[DFT (PBEsol)] scheelite-type lanthanum arsenate: direction-averaged hole mass mh (harmonic mean) = 2.197 m0
[r2SCAN+D3(BJ)] C4H5N3O5 (P-1) (remark: doubtful): direction-averaged hole mass mh (harmonic mean) = 3.455 m0